DFT results

## monoclinic scandium hafnium nitride (ScHf5N6) (C2/m), phosphorus on the nitrogen site (site 1 of 2), 1 out of 18
DFT-r2SCAN results
remark: doubtful
ΔE_sub: 3.53 eV

## W2MoS4Te2 (Cm), sheet, 1 layer
DFT (LDA) results
mh* (harmonic average over directions): 4.746 mₑ

## monoclinic scandium lead bismuth oxide (ScPb2BiO6) (P21/c), (010) face, 5.8-Å-thick slab
DFT-HSE06 results
ionisation energy: 5.87 eV

## tetragonal beryllium sulphide (BeS) (P42/mnm)
DFT-HSE06 results
calculated band gap: 4.28 eV
measured: BeS (F-43m): band gap = 5.5 eV

## orthorhombic La-Al compound LaAl4 (Immm), yttrium on the lanthanum site, 1 out of 5
DFT-r2SCAN results
DOS within ~0.4 eV of EF: 0.463 states/eV per atom

## Hf2N (P-3m1), (10-10) surface, 16.7 Å film
DFT-PBEsol results
calculated band gap: 0.00 eV

## rhombohedral Ir-Rh compound Ir4Rh (R-3m), neutral vacancy on the iridium sublattice (next to 9 Ir and 3 Rh), 35-atom cell, Rh-rich growth conditions
DFT-PBEsol results
formation energy E_f: 1.95 eV

## Y2HfP3 (I4/mmm)
HSE03 results
calculated band gap: 0.00 eV